compound	symmetry	system	functional	remark	result
tetragonal PH₄Br	P4/nmm	-	r2SCAN+rVV10	-	average phonon frequency of the P atoms 265 cm-1; average phonon frequency of the H atoms 1289 cm-1; average phonon frequency of the Br atoms 77 cm-1
triclinic Sb₃SeS₃	P-1	electrons as charge carriers	HSE06 + spin-orbit coupling	-	Seebeck coefficient at 600 K and a carrier concentration of 1e+18 cm⁻³ -2 μV K⁻¹; Seebeck coefficient at 600 K and a carrier concentration of 1e+19 cm⁻³ -2 μV K⁻¹; Seebeck coefficient at 600 K and a carrier concentration of 1e+20 cm⁻³ -2 μV K⁻¹; Seebeck coefficient at 600 K and a carrier concentration of 1e+21 cm⁻³ 0 μV K⁻¹
tetragonal Nb₂RuPtSn₂ intermetallic	I-42d	for T = 600 K	r2SCAN meta-GGA	-	κ_L 5.7 W m-1 K-1; isotope-pure lattice thermal conductivity (LTC) 5.8 W m-1 K-1; polycrystalline lattice thermal conductivity (100 nm grain size) 3.7 W m-1 K-1; lattice thermal diffusivity α_L 2.8 mm²/s; volumetric specific heat at constant volume 2.05 MJ/(m³ K); heat-capacity-weighted anharmonic linewidth-to-frequency ratio in percent 0.99
monoclinic lanthanum yttrium indium selenide LaYIn₂Se₄	P2/m	-	r2SCAN+rVV10 and r2SCAN	-	ν of the strongest IR band 137 cm-1; absolute infrared intensity of the most intense band 618 km/mol; total infrared intensity 2504 km/mol; wavenumber of the highest-lying longitudinal polar phonon 209 cm-1
monoclinic sodium osmium oxide Na₅OsO₆	C2/m	-	r2SCAN meta-GGA	-	phonon contribution to the Helmholtz free energy (T = 50 K) 59 meV atom⁻¹; phonon contribution to the Helmholtz free energy (T = 100 K) 57 meV atom⁻¹; phonon contribution to the Helmholtz free energy (T = 200 K) 48 meV atom⁻¹; phonon contribution to the Helmholtz free energy (T = 298 K) 30 meV atom⁻¹; phonon contribution to the Helmholtz free energy (T = 600 K) -62 meV atom⁻¹; phonon contribution to the Helmholtz free energy (T = 1000 K) -240 meV atom⁻¹
Cu2InAlSe2S2	C2	-	r2SCAN meta-GGA	signs depend on the cell's orientation	linear EO (Pockels) coefficient r32 -2.20 pm/V; linear EO (Pockels) coefficient r43 -2.07 pm/V; linear EO (Pockels) coefficient r41 -1.38 pm/V; linear EO (Pockels) coefficient r63 -1.31 pm/V; linear EO (Pockels) coefficient r52 -1.30 pm/V; linear EO (Pockels) coefficient r61 1.02 pm/V
La2GeI2	R-3m	at 300 K	r2SCAN+rVV10	-	phonon frequency below which 50% of the heat is carried 38 cm-1; phonon frequency below which 90% of the heat is carried 113 cm-1
monoclinic K₃Na₂LiTeO₆	Cc	-	r2SCAN meta-GGA	signs depend on the cell's orientation	linear EO (Pockels) coefficient r33 -0.09 pm/V; linear EO (Pockels) coefficient r13 -0.04 pm/V; linear EO (Pockels) coefficient r62 -0.03 pm/V; linear EO (Pockels) coefficient r23 0.00 pm/V
orthorhombic Ti₄C₃O	Cmmm	-	r2SCAN meta-GGA	-	intrinsic resistivity at 300 K 16.0 μΩ cm
monoclinic SO₃	P2₁/c	for T = 300 K	r2SCAN+rVV10	-	median heat-carrier speed in the least thermally conductive direction 1.4 km/s; median phonon lifetime (heat-carrying modes, minimum-κ direction) 3.7 ps
triclinic Tl₂Te₃O₇	P-1	-	r2SCAN meta-GGA	-	max. phonon frequency 777 cm-1; maximum ω_LO(Γ) 776 cm-1; mean vibrational frequency 277 cm-1; Debye temperature from the mean lattice vibrational frequency 532 K; width of the widest forbidden frequency range between phonon bands 78 cm-1; ZPE 51.6 meV atom⁻¹
tetragonal samarium vanadium oxide SmVO₄	I4₁/a	electrons as charge carriers	HSE06 hybrid DFT	-	peak relaxation-time-normalized power factor at 300 K 22 ×10¹⁰ W/(m K² s); peak relaxation-time-normalized power factor at 600 K 38 ×10¹⁰ W/(m K² s); peak relaxation-time-normalized power factor at 900 K 40 ×10¹⁰ W/(m K² s)